Computed values

According to r2SCAN, MgSnF6 (magnesium tin fluoride) [Fm-3m, #225] (under 8 GPa) has an a-axis length of 7.671 Å, a crystal density of 3.781 g/cm^3, an average nearest-neighbor distance of 1.906 Å, a minimum first-shell coordination distance d_min of Mg of 1.902 Å, a largest Mg–ligand distance in the first coordination shell of 1.902 Å and a volumetric change of -7.664 %.
At the HSE06+D3 level, AlSF [P3m1, #156] shows an a-axis length of 3.606 Å, a c-axis length of 5.133 Å, a crystal density of 2.241 g/cm^3, an average nearest-neighbor distance of 1.859 Å and an avg. NN distance (Al) of 1.653 Å.
According to r2SCAN, Al3Ga2P4As [Imm2, #44] ((010)-plane biaxial strain: -1.2%) has an a-axis length of 3.849 Å, a unit-cell parameter b of 3.924 Å, a c-axis length of 27.19 Å, a crystal density of 3.390 g/cm^3, an average nearest-neighbor distance of 2.361 Å and a minimum first-shell coordination distance d_min of As of 2.412 Å.
Experimentally, Li3Bi (Fm-3m) has a = 6.721 Å (cubic BiF3 type) and a density of 5.03 g/cm³ (cubic, X-ray). According to PBEsol, cubic Li3Bi [Fm-3m] has an a-axis length of 6.645 Å, a crystal density of 5.202 g/cm^3, an average nearest-neighbor distance of 2.877 Å and a mean bond length at the Bi site for 8-fold coordination of 2.877 Å.